Computed values

With PBEsol on r2SCAN+rVV10 geometries, we obtain for a polar Pca2_1 Hf₀.₅Zr₀.₅O₂(001) slab between the Ti faces of two TiN(111) electrodes shorted together (8 cation planes thick, ordered alloy, at -1% biaxial strain, rock-salt TiN strained to fit the film, abrupt single-domain model, polarization counted from cubic fluorite) (remark: not checked against measurements) an E⊥ in the film (normal to the film plane, negative if opposing P) of -0.5 MV/cm.
With RPBE on r2SCAN+rVV10 geometries, we obtain for a polar Pca2_1 Hf₀.₅Zr₀.₅O₂(001) slab between the N faces of two MoN(0001) electrodes shorted together (ferroelectric: ordered alloy, 8 cation layers, single domain, electrodes: NiAs-type MoN strained to the ferroelectric, interfaces: abrupt, polarization reference: cubic fluorite) (remark: not checked against measurements; the electrode is strained by up to 8.1%; an electrode reconstructed) an E⊥ in the film (normal to the film plane, negative if opposing P) of 2.1 MV/cm.
Calculations on a shorted capacitor of polar (Pca21) Hf0.5Zr0.5O2 (001) between W(110) electrodes (8 cation planes thick, ordered alloy, bcc W strained to fit the film, abrupt single-domain model, polarization counted from cubic fluorite, with 1/2 O added and 1/2 H added for each outermost cation at its top interface, polarized away from the top interface) with RPBE on r2SCAN+rVV10 geometries (remark: not checked against measurements) yield an E⊥ in the film (normal to the film plane, negative if opposing P) of 1.2 MV/cm.
With TASK on r2SCAN+rVV10 geometries, we obtain for a zero-bias junction of w-Al₀.₆₇Sc₀.₃₃N(0001) with Ti-terminated TiN(111) on both sides (8 cation planes thick, ordered alloy with zigzag chains of the rarer cation, at +1% biaxial strain, rock-salt TiN strained to fit the film, abrupt single-domain model) (remark: not checked against measurements) an E⊥ in the film (normal to the film plane, negative if opposing P) of 6.6 MV/cm.
Calculations on a short-circuited capacitor of (001)-oriented monoclinic ZrO₂ (space group P21/c) with (110)-oriented molybdenum electrodes (8 cation planes thick, clamped to the polar phase's lattice, twofold axis a along the polar phase's long axis, bcc Mo strained to fit the film, abrupt single-domain model) with RPBE on r2SCAN+rVV10 geometries (remark: not checked against measurements) yield an out-of-plane electric field strength in the film of 0.2 MV/cm.
Calculations on a short-circuited Ru(0001)/wurtzite Al₀.₈₆Sc₀.₁₄N(0001)/Ru(0001) capacitor (film thickness 8 cation layers, ordered zigzag chains of the minor cation, hcp Ru constrained to the film's in-plane lattice, abrupt junctions, one domain) with PBEsol on r2SCAN+rVV10 geometries (remark: not checked against measurements) yield an E⊥ in the film (normal to the film plane, negative if opposing P) of 1.8 MV/cm.
Calculations on a zero-bias junction of w-AlN(0001) with Si-terminated CoSi₂(111) on both sides (t = 8 cation planes, CoSi₂ (C1, fluorite) strained to film, abrupt, single-domain) with LDA on r2SCAN+rVV10 geometries (remark: not checked against measurements; an electrode reconstructed) yield an E⊥ in the film (normal to the film plane, negative if opposing P) of 2.4 MV/cm.
With RPBE on r2SCAN+rVV10 geometries, we obtain for a zero-bias junction of w-GaN(0001) with Ta-terminated TaC(111) on both sides (monodomain film 8 cation layers thick, rock-salt-type TaC strained into registry with it) (remark: not checked against measurements; an interface reacted; a band edge is near the Fermi level in r2SCAN+rVV10, so carriers may spill into the film) an E⊥ in the film (normal to the film plane, negative if opposing P) of -1.9 MV/cm.
With r2SCAN+rVV10, we obtain for a short-circuited capacitor of tetragonal P4mm BaTiO₃(001) with Ni-terminated NiAl(001) electrodes (17-cation-layer film, TiO₂ termination, CsCl-structured NiAl strained to the film lattice, abrupt monodomain model) (remark: not checked against measurements; carriers spilled into the film in r2SCAN+rVV10, so barriers and fields reflect a pinned band edge, not the interface) an E⊥ in the film (normal to the film plane, negative if opposing P) of -1.2 MV/cm.
With self-consistent HSE06 on r2SCAN+rVV10 geometries, we obtain for a zero-bias junction of w-AlN(0001) with Ti-terminated TiC(111) on both sides (sharp-interface monodomain model, 8 cation planes, TiC (NaCl prototype, Fm-3m) strained to the film's in-plane cell) (remark: not checked against measurements; a hybrid is unreliable in the metal) an E⊥ in the film (normal to the film plane, negative if opposing P) of 5.2 MV/cm.
With PBEsol on r2SCAN+rVV10 geometries, we obtain for a shorted capacitor of tetragonal (P4mm) BaTiO3 (001) between RuO2-ended SrRuO3(001) electrodes (17 cation planes thick, ending in BaO, cubic perovskite SrRuO3 strained to fit the film, abrupt single-domain model, with Sr in place of all the outermost cations at its top interface, polarized away from the top interface) (remark: not checked against measurements; sensitive to spin; a band edge may be pinned at the Fermi level) an E⊥ in the film (normal to the film plane, negative if opposing P) of -2.3 MV/cm.
With r2SCAN+rVV10, we obtain for a shorted Ga₀.₆₇Sc₀.₃₃N thin-film capacitor (wurtzite structure, (0001) orientation) with MoN(0001) electrodes terminated by nitrogen (t = 8 cation layers, ordered zigzag chains of minority cations, MoN (NiAs type) strained to film, monodomain, abrupt interfaces) (remark: not checked against measurements; an electrode reconstructed) an E⊥ in the film (normal to the film plane, negative if opposing P) of -1.3 MV/cm.
Calculations on the short-circuited Zr(0001)/Pca2_1-ZrO₂(001)/Zr(0001) heterostructure (8 cation layers thick, hcp Zr strained to match the film, abrupt interfaces, single domain, polarization relative to cubic fluorite) with TASK on r2SCAN+rVV10 geometries (remark: not checked against measurements; the electrode is strained by up to 6.2%; an electrode reconstructed) yield an E⊥ in the film (normal to the film plane, negative if opposing P) of 0.8 MV/cm.
Calculations on a zero-bias junction of w-AlN(0001) with Ti-terminated TiN(111) on both sides (sharp-interface monodomain model, 12 cation planes, TiN (NaCl prototype, Fm-3m) strained to the film's in-plane cell) with r2SCAN+rVV10 (remark: not checked against measurements; sensitive to spin) yield an E⊥ in the film (normal to the film plane, negative if opposing P) of 1.4 MV/cm.
With LDA on r2SCAN+rVV10 geometries, we obtain for a polar Pca2_1 HfO₂(001) slab between the N faces of two WN(0001) electrodes shorted together (8 cation layers, mismatch taken up by straining the NiAs-type WN, abrupt interfaces, no domain walls, P = 0 taken at cubic fluorite) (remark: not checked against measurements; the electrode is strained by up to 6.7%; an electrode reconstructed) an E⊥ in the film (normal to the film plane, negative if opposing P) of 13.6 MV/cm.
With LDA on r2SCAN+rVV10 geometries, we obtain for a wurtzite Al₀.₆₇Sc₀.₃₃N(0001) film sandwiched between two Pt(111) electrodes under short-circuit boundary conditions (MFM stack with abrupt interfaces, single-domain FE of 6 cation layers, lower-fraction cation in ordered zigzag chains, FCC platinum strained to the FE lattice) (remark: not checked against measurements; the film is so thin that its interfaces distort its middle) an E⊥ in the film (normal to the film plane, negative if opposing P) of 1.4 MV/cm.